Simulation summary

formula, case, method, remark, band position (harmonic approximation) [cm-1]
amorphous SiO2 with 4.1 OH per nm², "band of the bend of OH bonded to Si (mixed with the Si-O stretch of OH bonded to Si; motion of the slab's own bonds; one mode per cell) at the reacting site after the step O-H* + Si2Cl6 → O-Si(SiCl3)Cl2* + HCl (SiCl3 = trichlorosilyl), 1.5 nm² cell", PBEsol, "such values missed their lab check in r2SCAN+rVV10; one small patch, and a learned potential made the glass; the product may have lower forms", 893
clean 2×1-reconstructed Si(001) surface, "band of the Si-H stretch of SiH bonded to three Si (one mode per cell) at the reacting site after the step Si2H6(g) → Si2H5* + H* (at neighbouring atoms of two dimers in one row (bare Si and bare Ge)), lateral cell size 2.4 nm²", rev-vdW-DF2, the product may have lower forms, 2063